First-principles data

Calculations on NdKS<sub>2</sub> in R-3m, rhombohedral with r²SCAN+rVV10 shifted to the HSE06 gap (remark: 4f levels left out) yield a lowest photon energy with direct absorption coefficient α<sub>dir</sub> ≥ 1 μm⁻¹ of 3.65 eV, a calculated absorption onset energy minus bandgap of 0.53 eV, a lowest photon energy with direct absorption coefficient α<sub>dir</sub> ≥ 10 μm⁻¹ of 3.76 eV, a 589 nm absorption coefficient due to k-conserving transitions of 0.00 per μm and a photovoltaic efficiency limit of a 0.5 μm film from direct optical transitions of 0.6 %.

With r²SCAN shifted to the HSE06 gap, we obtain for RhCuKF<sub>6</sub> in Imma, orthorhombic a lowest photon energy with direct absorption coefficient α<sub>dir</sub> ≥ 1 μm⁻¹ of 3.81 eV, a calculated absorption onset energy minus bandgap of 0.34 eV, a lowest photon energy with direct absorption coefficient α<sub>dir</sub> ≥ 10 μm⁻¹ of 4.06 eV, a 589 nm absorption coefficient due to k-conserving transitions of 0.00 per μm and a photovoltaic efficiency limit of a 0.5 μm film from direct optical transitions of 0.4 %.

Calculations on Ca(HSeO3)2·H2O in P-1 with r²SCAN shifted to the HSE06 gap yield a lowest photon energy with direct absorption coefficient α<sub>dir</sub> ≥ 1 μm⁻¹ of 5.98 eV, a calculated absorption onset energy minus bandgap of 0.13 eV, a lowest photon energy with direct absorption coefficient α<sub>dir</sub> ≥ 10 μm⁻¹ of 6.36 eV, a 589 nm absorption coefficient due to k-conserving transitions of 0.00 per μm and a photovoltaic efficiency limit of a 0.5 μm film from direct optical transitions of 0.0 %.

Calculations on GaBiY<sub>2</sub>S<sub>6</sub> in P2<sub>1</sub>/m, monoclinic with r²SCAN+rVV10 shifted to the HSE06 gap yield a lowest photon energy with direct absorption coefficient α<sub>dir</sub> ≥ 1 μm⁻¹ of 2.85 eV, a calculated absorption onset energy minus bandgap of 0.07 eV, a lowest photon energy with direct absorption coefficient α<sub>dir</sub> ≥ 10 μm⁻¹ of 3.61 eV, a 589 nm absorption coefficient due to k-conserving transitions of 0.00 per μm and a photovoltaic efficiency limit of a 0.5 μm film from direct optical transitions of 5.5 %.

With r²SCAN shifted to the HSE06 gap, we obtain for K2NiF4-type Ca<sub>2</sub>SiO<sub>4</sub> a lowest photon energy with direct absorption coefficient α<sub>dir</sub> ≥ 1 μm⁻¹ of 7.03 eV, a calculated absorption onset energy minus bandgap of 0.90 eV, a lowest photon energy with direct absorption coefficient α<sub>dir</sub> ≥ 10 μm⁻¹ of 7.45 eV, a 589 nm absorption coefficient due to k-conserving transitions of 0.00 per μm and a photovoltaic efficiency limit of a 0.5 μm film from direct optical transitions of 0.0 %.

With r²SCAN shifted to the HSE06 gap, we obtain for creedite (Ca<sub>3</sub>Al<sub>2</sub>(SO<sub>4</sub>)(OH)<sub>2</sub>F<sub>8</sub>·2H<sub>2</sub>O) a lowest photon energy with direct absorption coefficient α<sub>dir</sub> ≥ 1 μm⁻¹ of 8.86 eV, a calculated absorption onset energy minus bandgap of 1.05 eV, a lowest photon energy with direct absorption coefficient α<sub>dir</sub> ≥ 10 μm⁻¹ of 9.41 eV, a 589 nm absorption coefficient due to k-conserving transitions of 0.00 per μm and a photovoltaic efficiency limit of a 0.5 μm film from direct optical transitions of 0.0 %.

Calculations on CoLi<sub>2</sub>Rb<sub>2</sub>O<sub>4</sub> in P-1, triclinic with r²SCAN+U shifted to the HSE06 gap yield a lowest photon energy with direct absorption coefficient α<sub>dir</sub> ≥ 1 μm⁻¹ of 3.34 eV, a calculated absorption onset energy minus bandgap of 0.08 eV, a lowest photon energy with direct absorption coefficient α<sub>dir</sub> ≥ 10 μm⁻¹ of 3.63 eV, a 589 nm absorption coefficient due to k-conserving transitions of 0.00 per μm and a photovoltaic efficiency limit of a 0.5 μm film from direct optical transitions of 2.2 %.

Calculations on C<sub>8</sub>H<sub>11</sub>N<sub>9</sub>O<sub>5</sub> in P2<sub>1</sub>/m, monoclinic with r²SCAN+rVV10 shifted to the HSE06 gap yield a lowest photon energy with direct absorption coefficient α<sub>dir</sub> ≥ 1 μm⁻¹ of 3.10 eV, a calculated absorption onset energy minus bandgap of 0.12 eV, a lowest photon energy with direct absorption coefficient α<sub>dir</sub> ≥ 10 μm⁻¹ of 3.28 eV, a 589 nm absorption coefficient due to k-conserving transitions of 0.00 per μm and a photovoltaic efficiency limit of a 0.5 μm film from direct optical transitions of 3.1 %.

With r²SCAN+U shifted to the HSE06 gap, we obtain for CoMnAlO4 in P4122 a lowest photon energy with direct absorption coefficient α<sub>dir</sub> ≥ 1 μm⁻¹ of 3.39 eV, a calculated absorption onset energy minus bandgap of 0.20 eV, a lowest photon energy with direct absorption coefficient α<sub>dir</sub> ≥ 10 μm⁻¹ of 3.53 eV, a 589 nm absorption coefficient due to k-conserving transitions of 0.00 per μm and a photovoltaic efficiency limit of a 0.5 μm film from direct optical transitions of 1.8 %.

Calculations on CaNpO<sub>8</sub>Se<sub>2</sub> in P-1, triclinic with r²SCAN shifted to the HSE06 gap yield a lowest photon energy with direct absorption coefficient α<sub>dir</sub> ≥ 1 μm⁻¹ of 3.58 eV, a calculated absorption onset energy minus bandgap of 0.48 eV, a lowest photon energy with direct absorption coefficient α<sub>dir</sub> ≥ 10 μm⁻¹ of 4.21 eV, a 589 nm absorption coefficient due to k-conserving transitions of 0.00 per μm and a photovoltaic efficiency limit of a 0.5 μm film from direct optical transitions of 1.0 %.

Calculations on K<sub>2</sub>PO<sub>4</sub> in P2<sub>1</sub>/c, monoclinic with r²SCAN shifted to the HSE06 gap yield a lowest photon energy with direct absorption coefficient α<sub>dir</sub> ≥ 1 μm⁻¹ of 6.00 eV, a calculated absorption onset energy minus bandgap of 0.14 eV, a lowest photon energy with direct absorption coefficient α<sub>dir</sub> ≥ 10 μm⁻¹ of 6.83 eV, a 589 nm absorption coefficient due to k-conserving transitions of 0.00 per μm and a photovoltaic efficiency limit of a 0.5 μm film from direct optical transitions of 0.0 %.

Calculations on CaCrP2O7 in P-1 with r²SCAN+U shifted to the HSE06 gap yield a lowest photon energy with direct absorption coefficient α<sub>dir</sub> ≥ 1 μm⁻¹ of 4.60 eV, a calculated absorption onset energy minus bandgap of 0.12 eV, a lowest photon energy with direct absorption coefficient α<sub>dir</sub> ≥ 10 μm⁻¹ of 7.07 eV, a 589 nm absorption coefficient due to k-conserving transitions of 0.00 per μm and a photovoltaic efficiency limit of a 0.5 μm film from direct optical transitions of 0.0 %.

With r²SCAN+U shifted to the HSE06 gap, we obtain for Ta<sub>2</sub>CoZn<sub>2</sub>O<sub>8</sub> in C2/c, monoclinic a lowest photon energy with direct absorption coefficient α<sub>dir</sub> ≥ 1 μm⁻¹ of 4.47 eV, a calculated absorption onset energy minus bandgap of 0.28 eV, a lowest photon energy with direct absorption coefficient α<sub>dir</sub> ≥ 10 μm⁻¹ of 5.31 eV, a 589 nm absorption coefficient due to k-conserving transitions of 0.00 per μm and a photovoltaic efficiency limit of a 0.5 μm film from direct optical transitions of 0.0 %.

With r²SCAN shifted to the HSE06 gap, we obtain for ScCsF4 in Pmmn a lowest photon energy with direct absorption coefficient α<sub>dir</sub> ≥ 1 μm⁻¹ of 9.14 eV, a calculated absorption onset energy minus bandgap of 0.55 eV, a lowest photon energy with direct absorption coefficient α<sub>dir</sub> ≥ 10 μm⁻¹ of 9.31 eV, a 589 nm absorption coefficient due to k-conserving transitions of 0.00 per μm and a photovoltaic efficiency limit of a 0.5 μm film from direct optical transitions of 0.0 %.

With r²SCAN+U shifted to the HSE06 gap, we obtain for FeNiMg14O16 in P4/mmm a lowest photon energy with direct absorption coefficient α<sub>dir</sub> ≥ 1 μm⁻¹ of 4.64 eV, a calculated absorption onset energy minus bandgap of 0.99 eV, a lowest photon energy with direct absorption coefficient α<sub>dir</sub> ≥ 10 μm⁻¹ of 5.28 eV, a 589 nm absorption coefficient due to k-conserving transitions of 0.00 per μm and a photovoltaic efficiency limit of a 0.5 μm film from direct optical transitions of 0.1 %.

Calculations on TlK<sub>3</sub>Rb<sub>2</sub>F<sub>6</sub> in C2/m, monoclinic with r²SCAN shifted to the HSE06 gap yield a lowest photon energy with direct absorption coefficient α<sub>dir</sub> ≥ 1 μm⁻¹ of 5.31 eV, a calculated absorption onset energy minus bandgap of 0.01 eV, a lowest photon energy with direct absorption coefficient α<sub>dir</sub> ≥ 10 μm⁻¹ of 5.31 eV, a 589 nm absorption coefficient due to k-conserving transitions of 0.00 per μm and a photovoltaic efficiency limit of a 0.5 μm film from direct optical transitions of 0.0 %.

Calculations on C2H3ClOS in Pnma with r²SCAN+rVV10 shifted to the HSE06 gap yield a lowest photon energy with direct absorption coefficient α<sub>dir</sub> ≥ 1 μm⁻¹ of 5.10 eV, a calculated absorption onset energy minus bandgap of 0.01 eV, a lowest photon energy with direct absorption coefficient α<sub>dir</sub> ≥ 10 μm⁻¹ of 5.12 eV, a 589 nm absorption coefficient due to k-conserving transitions of 0.00 per μm and a photovoltaic efficiency limit of a 0.5 μm film from direct optical transitions of 0.0 %.

With r²SCAN shifted to the HSE06 gap, we obtain for KPO<sub>3</sub> in P2<sub>1</sub>/c, monoclinic a lowest photon energy with direct absorption coefficient α<sub>dir</sub> ≥ 1 μm⁻¹ of 8.06 eV, a calculated absorption onset energy minus bandgap of 1.02 eV, a lowest photon energy with direct absorption coefficient α<sub>dir</sub> ≥ 10 μm⁻¹ of 9.06 eV, a 589 nm absorption coefficient due to k-conserving transitions of 0.00 per μm and a photovoltaic efficiency limit of a 0.5 μm film from direct optical transitions of 0.0 %.

With r²SCAN shifted to the HSE06 gap, we obtain for Cd<sub>2</sub>SrCs<sub>2</sub>O<sub>4</sub> in C2/m, monoclinic a lowest photon energy with direct absorption coefficient α<sub>dir</sub> ≥ 1 μm⁻¹ of 2.97 eV, a calculated absorption onset energy minus bandgap of 0.15 eV, a lowest photon energy with direct absorption coefficient α<sub>dir</sub> ≥ 10 μm⁻¹ of 3.99 eV, a 589 nm absorption coefficient due to k-conserving transitions of 0.00 per μm and a photovoltaic efficiency limit of a 0.5 μm film from direct optical transitions of 5.0 %.

Calculations on CaSbO<sub>2</sub>Cl in Cmcm, orthorhombic with r²SCAN shifted to the HSE06 gap yield a lowest photon energy with direct absorption coefficient α<sub>dir</sub> ≥ 1 μm⁻¹ of 4.85 eV, a calculated absorption onset energy minus bandgap of 0.47 eV, a lowest photon energy with direct absorption coefficient α<sub>dir</sub> ≥ 10 μm⁻¹ of 5.23 eV, a 589 nm absorption coefficient due to k-conserving transitions of 0.00 per μm and a photovoltaic efficiency limit of a 0.5 μm film from direct optical transitions of 0.0 %.

With r²SCAN+rVV10 shifted to the HSE06 gap, we obtain for C8H18Cl3O5Pr in P-1 (remark: 4f levels left out) a lowest photon energy with direct absorption coefficient α<sub>dir</sub> ≥ 1 μm⁻¹ of 6.65 eV, a calculated absorption onset energy minus bandgap of 0.11 eV, a lowest photon energy with direct absorption coefficient α<sub>dir</sub> ≥ 10 μm⁻¹ of 7.04 eV, a 589 nm absorption coefficient due to k-conserving transitions of 0.00 per μm and a photovoltaic efficiency limit of a 0.5 μm film from direct optical transitions of 0.0 %.

With r²SCAN+rVV10 shifted to the HSE06 gap, we obtain for RbK2SeF in P4/mmm a lowest photon energy with direct absorption coefficient α<sub>dir</sub> ≥ 1 μm⁻¹ of 3.18 eV, a calculated absorption onset energy minus bandgap of 0.05 eV, a lowest photon energy with direct absorption coefficient α<sub>dir</sub> ≥ 10 μm⁻¹ of 4.13 eV, a 589 nm absorption coefficient due to k-conserving transitions of 0.00 per μm and a photovoltaic efficiency limit of a 0.5 μm film from direct optical transitions of 2.8 %.

With r²SCAN shifted to the HSE06 gap + SOC, we obtain for YSrTlCl<sub>6</sub> in P-31c, trigonal a lowest photon energy with direct absorption coefficient α<sub>dir</sub> ≥ 1 μm⁻¹ of 5.10 eV, a calculated absorption onset energy minus bandgap of 0.06 eV, a lowest photon energy with direct absorption coefficient α<sub>dir</sub> ≥ 10 μm⁻¹ of 5.38 eV, a 589 nm absorption coefficient due to k-conserving transitions of 0.00 per μm and a photovoltaic efficiency limit of a 0.5 μm film from direct optical transitions of 0.0 %.

With r²SCAN shifted to the HSE06 gap, we obtain for Ca2NpF8 in I4/mmm a lowest photon energy with direct absorption coefficient α<sub>dir</sub> ≥ 1 μm⁻¹ of 6.98 eV, a calculated absorption onset energy minus bandgap of 2.90 eV, a lowest photon energy with direct absorption coefficient α<sub>dir</sub> ≥ 10 μm⁻¹ of 7.14 eV, a 589 nm absorption coefficient due to k-conserving transitions of 0.00 per μm and a photovoltaic efficiency limit of a 0.5 μm film from direct optical transitions of 0.0 %.